Computed values

orthorhombic Na3VO4 (Pmn21) | r2SCAN meta-GGA | computed band gap: 4.5 eV
triclinic Cs4Cu3(SeO3)4 (P-1) | r²SCAN+rVV10 | density: 4.34 g/cm³ | energy above competing phases: 86 meV/atom | cohesive energy: 3.81 eV/atom